Calculated properties

Task: estimate the r2SCAN shifted to the HSE06 gap result for orthorhombic YMgTiS4 in Imma, orthorhombic.
Answer: calculated absorption edge offset above E_g 0.41 eV, direct absorption onset at α = 10 μm⁻¹ 2.19 eV, α_direct at λ = 589 nm 0.00 per μm and η_max of an ideal 0.5 μm thick solar cell (direct transitions only) 13.6 %

Q: What does r2SCAN+rVV10 shifted to the HSE06 gap give for rhombohedral Rb4ScNp3S8 in R-3m, rhombohedral?
A: The calculated absorption edge offset above E_g is 0.08 eV, the direct absorption onset at α = 10 μm⁻¹ is 1.94 eV, the α_direct at λ = 589 nm is 17 per μm and the η_max of an ideal 0.5 μm thick solar cell (direct transitions only) is 30.1 %.

Task: estimate the r2SCAN+rVV10 shifted to the HSE06 gap result for hexagonal ordered GaSe0.75S0.25 in P63mc, hexagonal.
Answer: calculated absorption edge offset above E_g 0.23 eV, direct absorption onset at α = 10 μm⁻¹ 3.67 eV, α_direct at λ = 589 nm 0.76 per μm and η_max of an ideal 0.5 μm thick solar cell (direct transitions only) 15.9 %

Task: estimate the r2SCAN+rVV10 shifted to the HSE06 gap result for trigonal ordered SnI1.75Br0.25 in P3m1, trigonal.
Answer: calculated absorption edge offset above E_g 0.42 eV, direct absorption onset at α = 10 μm⁻¹ 3.15 eV, α_direct at λ = 589 nm 0.00 per μm and η_max of an ideal 0.5 μm thick solar cell (direct transitions only) 10.1 %

Task: estimate the r2SCAN+U+rVV10 shifted to the HSE06 gap result for triclinic Ge2VF8 in P-1, triclinic.
Answer: calculated absorption edge offset above E_g 0.06 eV, direct absorption onset at α = 10 μm⁻¹ 3.23 eV, α_direct at λ = 589 nm 0.00 per μm and η_max of an ideal 0.5 μm thick solar cell (direct transitions only) 9.7 %

Task: estimate the r2SCAN shifted to the HSE06 gap result for monoclinic NaSn2 in C2/m, monoclinic.
Answer: calculated absorption edge offset above E_g 0.35 eV, direct absorption onset at α = 10 μm⁻¹ 0.73 eV, α_direct at λ = 589 nm 73 per μm and η_max of an ideal 0.5 μm thick solar cell (direct transitions only) 0.5 %

Task: estimate the r2SCAN+rVV10 shifted to the HSE06 gap result for monoclinic LaAgSe2 in P21/c, monoclinic.
Answer: calculated absorption edge offset above E_g 0.07 eV, direct absorption onset at α = 10 μm⁻¹ 2.81 eV, α_direct at λ = 589 nm 2.7 per μm and η_max of an ideal 0.5 μm thick solar cell (direct transitions only) 24.4 %

Task: estimate the r2SCAN shifted to the HSE06 gap result for tetragonal BiCuOS in P4/nmm, tetragonal.
Answer: calculated absorption edge offset above E_g 0.17 eV, direct absorption onset at α = 10 μm⁻¹ 2.53 eV, α_direct at λ = 589 nm 3.5 per μm and η_max of an ideal 0.5 μm thick solar cell (direct transitions only) 26.0 %

Q: What does r2SCAN shifted to the HSE06 gap give for monoclinic CaIrF6·2H2O in P21/c, monoclinic?
A: The calculated absorption edge offset above E_g is 0.06 eV, the direct absorption onset at α = 10 μm⁻¹ is 5.86 eV, the α_direct at λ = 589 nm is 0.00 per μm and the η_max of an ideal 0.5 μm thick solar cell (direct transitions only) is 6.6 %.

Task: estimate the r2SCAN+rVV10 shifted to the HSE06 gap result for monoclinic CaAg2PuCl8 in P2/m, monoclinic.
Answer: calculated absorption edge offset above E_g 0.01 eV, direct absorption onset at α = 10 μm⁻¹ 1.25 eV, α_direct at λ = 589 nm 7.8 per μm and η_max of an ideal 0.5 μm thick solar cell (direct transitions only) 33.0 %

Q: What does r2SCAN shifted to the HSE06 gap give for Rb2K3IrO6 in C2/m?
A: The calculated absorption edge offset above E_g is 0.03 eV, the direct absorption onset at α = 10 μm⁻¹ is 1.37 eV, the α_direct at λ = 589 nm is 0.096 per μm and the η_max of an ideal 0.5 μm thick solar cell (direct transitions only) is 25.8 %.

Task: estimate the r2SCAN shifted to the HSE06 gap result for monoclinic BeAs2 in C2/c, monoclinic.
Answer: calculated absorption edge offset above E_g 0.23 eV, direct absorption onset at α = 10 μm⁻¹ 2.22 eV, α_direct at λ = 589 nm 6.7 per μm and η_max of an ideal 0.5 μm thick solar cell (direct transitions only) 26.5 %